First-principles data

Crystal & Symmetry & Case & Theory & Remark & Result \\
\hline
C12H16Cl2AgN4O8 & P-1, triclinic & - & rVV10 & without LO-TO splitting & highest zone-center phonon frequency 3373 cm-1 \\
BaScLiTe3 & P21/m & - & hybrid DFT (HSE06) & - & density 5.028 g/cm³; mean distance to the nearest neighbour 2.912 Å; lattice constant a 9.052 Å; lattice constant b 4.414 Å; lattice constant c 9.869 Å; β of the conventional cell 106.7 ° \\
hexagonal Ba$_{2}$CuAgSb$_{2}$ & P$\bar{6}$m2 & +1% uniaxial deformation along [11$\bar{2}$0] & DFT (r2SCAN) & - & energy relative to the unstrained cell 0.762 meV/atom; uniaxial stress, positive in tension 0.848 GPa \\
monoclinic C$_{5}$H$_{11}$NO$_{5}$ & Cc & pressure: 2 GPa & HSE06+D3 & - & calculated band gap 6.90 eV \\